We ran r2SCAN meta-GGA on EuNiGe3(100) surface (I4mm) (4.3 Å film) (remark: doubtful) and found that its density of states within about 0.2 eV of the Fermi level is 0.968 states/eV per atom. We ran MACE-MPA-0 (machine-learned potential) on cubic calcium metasilicate perovskite (Pm-3m) and found that its shear modulus (Hill average) is 169.8 GPa, its Young's modulus (Hill average) is 406.9 GPa, its elastic constant C11 is 369.2 GPa, its elastic constant C12 is 152.3 GPa, its elastic constant C44 is 229.3 GPa and its Poisson's ratio (Hill average) is 0.198. When Lu at the Ca position in powellite (calcium molybdate) (12.5% Lu) is calculated with optPBE-vdW, the net spin moment of the cell is 0.983 μB and the largest spin moment on one atom is 0.288 μB. When undoped CuGaS2 (chalcopyrite, I-42d) is measured, the band gap is 2.5 eV (298 K, direct). We ran HSE06 hybrid DFT on Ca at the Cu position in chalcopyrite copper gallium disulfide (1 in 10) and found that its calculated widest gap near the Fermi level is 1.976 eV and its calculated gap between filled and empty levels is 0.000 eV. We ran DFT (PBEsol) on Nb2Mo3(110) surface (P4/mmm) (6.7 Å film) and found that its surface energy is 3.02 J/m². We ran DFT (PBEsol) on Sn at the Ta position in Mg2TaN3 (C2/m) (1 in 6) and found that its substitution energy is 5.56 eV. We ran r2SCAN meta-GGA on a substitutional Y impurity in bcc gold (1 in 32) (remark: doubtful) and found that its substitution energy is -2.76 eV. When VB3 (C2/m) is calculated with PET-OMat-S (machine-learned potential), the volume is 7.8 Å³ per atom. We ran r2SCAN meta-GGA on BaCaMn4Bi4 (Pm) (remark: not the ground state) and found that its formation energy is -0.36 eV per atom. When InGaS2Se (Cmc21) is calculated with HSE06+D3, the volume is 23.7 Å³ per atom. We ran mBEEF on a neutral Al vacancy (2-fold site) in SrAg2Al5 (Immm) (32-atom cell) and found that its density of states within about 0.4 eV of the Fermi level is 0.291 states/eV per atom. We ran DFT (PBEsol) on a (110) film of SrSc4Zn5 (about 7 Å thick (on the ordered crystal's own axes)) and found that its lattice constant a is 4.788 Å, its lattice constant b is 17.03 Å, its mean distance to the nearest neighbour is 2.842 Å and its height between the outermost atoms is 6.150 Å. When Pd3AgZn (C2/m) is calculated with r2SCAN meta-GGA, the formation energy is -0.31 eV per atom. We ran LAK on NaGaAs(001) surface (C2/m) (7.1 Å film) (remark: doubtful: it includes the strain energy of another functional's geometry) and found that its surface energy is 0.26 J/m². We ran vdW-DF2 on Ni2CuAl4(11-20) surface (R3m) (5.5 Å film) (remark: doubtful: it includes the strain energy of another functional's geometry) and found that its surface energy is 0.85 J/m². We ran r2SCAN meta-GGA on CoAg (P3m1) and found that its density of states within about 0.4 eV of the Fermi level is 0.637 states/eV per atom, its spin polarisation near the Fermi level is -60.98 % and its largest spin moment on one atom is 2.009 μB.